Computed values

- Y3GeC [Cmcm, #63], (100) facet, 3.7-Å-thick slab: LDA (remark: doubtful: it includes the strain energy of another functional's geometry) E_surf 1.31 J/m^2
- ordered W0.25Mo0.75 [Fm-3m, #225], (110) facet, 6.7-Å-thick slab: MACE-MPA-0 (machine-learned potential) E_surf 2.95 J/m^2
- intermetallic Ti5Ni3 [P4/mmm, #123], (110) facet, 10.5-Å-thick slab: LDA (remark: doubtful: it includes the strain energy of another functional's geometry) E_surf 2.19 J/m^2
- L12 TaRh3, (111) facet, 13.3-Å-thick slab: HISS (remark: doubtful: it includes the strain energy of another functional's geometry) E_surf 2.87 J/m^2
- ordered W0.2Mo0.8Ge2 [Fmmm, #69], (001) facet, 11.7-Å-thick slab: GGA-PBEsol E_surf 1.94 J/m^2
- intermetallic MgLaCu [P-62m, #189], (10-10) facet, 19.8-Å-thick slab: LDA (remark: doubtful: it includes the strain energy of another functional's geometry) E_surf 1.15 J/m^2
- intermetallic MgLaNi2Ga2 [P-3m1, #164], (11-20) facet, 4.2-Å-thick slab: LDA (remark: doubtful: it includes the strain energy of another functional's geometry) E_surf 1.31 J/m^2
- intermetallic ScPd2Sn [P6_3/mmc, #194], (10-10) facet, 3.9-Å-thick slab: GGA-PBEsol E_surf 1.75 J/m^2
- strontium lanthanum telluride (SrLa4Te5) [I4/mmm, #139], (100) facet, 9.1-Å-thick slab: HSE (remark: doubtful: it includes the strain energy of another functional's geometry) E_surf 0.70 J/m^2
- tin sulfide (SnS) [P4/nmm, #129], (100) facet, 10.4-Å-thick slab: LDA (remark: doubtful: it includes the strain energy of another functional's geometry) E_surf 0.44 J/m^2
- intermetallic ZrCu2In [Fm-3m, #225], (110) facet, 4.5-Å-thick slab: r²SCAN+SOC E_surf 1.48 J/m^2
- CuMoO4-III [P-1], (001) surface, 11.6 Å film: PET-OMat-S (machine-learned potential) (remark: not the ground state) E_surf 0.26 J/m^2